| compound | symmetry | system | functional | result |
|---|---|---|---|---|
| TiB₃O₆ | P6₃cm | - | hybrid DFT (HSE06) | calculated least direct gap 2.76 eV |
| GeSi₄C₅ | P2₁ | (101̄) slab | DFT (r2SCAN) | surface energy 2.6 J/m² |